Computed values

Crystal & Functional & Remark & Mo-P distance in the transition state (breaking bond) [Å] & Magnitude of the transition state's imaginary frequency (rigid slab) [cm-1] & Net Bader charge on the adsorbate in the transition state [e] & Zero-point correction to the forward barrier [eV] \\
\hline
MoP(PF₃)₄* → MoP(PF₃)₃* + PF₃* on the Mo/N-terminated β-Mo₂N(001) surface & rev-vdW-DF2 & the barrier may be too low, as DFT didn't follow the whole path; an earlier saddle may be higher & 3.95 & 49 & -1.49 & -0.05 \\